Calculated properties

derived from r²SCAN and from AFQMC on cohesion (with the RPA's size correction) run on Ca2MgO3 in P-3m1 finished: cohesive energy per volume by AFQMC = 0.434 eV/Å³